Pd2AgAu [Imma] / r2SCAN / mean Bader basin volume (Pd): 15.7 Å³ / mean Bader basin volume (Ag): 14.9 Å³ / mean Bader basin volume (Au): 17.9 Å³